Computed values

Within PBEsol+SOC, dicobalt silicide (Co2Si) (space group P-62m) is found to have a magnetic moment of 0.55 μB per atom.

Within DFT-r2SCAN, In2Ni (space group Fm-3m) (in the unit cell of AuIn2) is found to have a magnetic moment of 0.00 μB per atom.

CrZnF6 (space group R-3) was studied in vdW-DF-cx, where its magnetic moment equals 0.25 μB per atom.

iron thiogallate (FeGa2S4) (space group P-42m) (in the unit cell of FeGa2Se4) was studied in LAK, where its magnetic moment equals 0.57 μB per atom.

Within DFT-PBEsol, PdFe3C (space group Pm-3m) is found to have a magnetic moment of 1.24 μB per atom.

CoRh2Pt (space group I-4m2) (on the lattice of RuRh2Pt) was studied in DFT-HSE06, where its magnetic moment equals 0.95 μB per atom.

Within MS1, Pb2Mn (space group I4/mcm) is found to have a magnetic moment of 0.00 μB per atom.

VHfI6 (space group C2/m) ((0001) biaxial strain, ε = +1.5%) was studied in mBEEF, where its magnetic moment equals 0.00 μB per atom.

PtMn3 (space group Pm-3m) ((110)-plane biaxial strain: +3%, cell clamped out of plane) was studied in DFT-HSE06, where its magnetic moment equals 2.99 μB per atom.

MnAl (space group Pm-3m) (+1.6% biaxial strain in the (110) plane, other dimensions held) was studied in rSCAN, where its magnetic moment equals 1.72 μB per atom.

VHfS2Te2 (space group P-3m1) (in the unit cell of HfSnS2Te2) was studied in rVV10, where its magnetic moment equals 0.20 μB per atom.

ordered Fe2Sb0.5As0.5 (space group Imma) was studied in HSE03, where its magnetic moment equals 2.02 μB per atom.

CoAg2Cu (space group P4/mmm) was studied in WC, where its magnetic moment equals 0.45 μB per atom.

InFe3 (space group Pm-3m) was studied in MS-B86bl, where its magnetic moment equals 1.82 μB per atom.

1T-vanadium(IV) selenide was studied in r²SCAN+D3(BJ), where its magnetic moment equals 0.36 μB per atom.

Within r²SCAN+SOC, Co3Si (space group Pm-3m) is found to have a magnetic moment of 1.12 μB per atom.

HoBa2SbO6 (space group Fm-3m) was studied in DFT-HSE06 (remark: not the ground state), where its magnetic moment equals 0.40 μB per atom.

Within LAK, Ca2FeWO6 (space group Fm-3m) (remark: doubtful: the run may have ended in a false, metastable or unconverged electronic or spin state) is found to have a magnetic moment of 0.15 μB per atom.

Within DFT-PBEsol, Cr7Mn (space group I4/mmm) (remark: doubtful) is found to have a magnetic moment of 0.00 μB per atom.

Within v2-sregTM, CdRuSr2O6 (space group C2/m) is found to have a magnetic moment of 0.20 μB per atom.

Within rSCAN, GaRh2V (space group Fm-3m) is found to have a magnetic moment of 0.49 μB per atom.

Within DFT-PBEsol, Al3Cu2Mn (space group Cmmm) is found to have a magnetic moment of 0.00 μB per atom.

Within r²SCAN+rVV10, Ag4NiCo (space group P4/mmm) (in the unit cell of CoNiCu4) is found to have a magnetic moment of 0.26 μB per atom.

AlCoIrZr (space group F-43m) was studied in HSE12s, where its magnetic moment equals 0.25 μB per atom.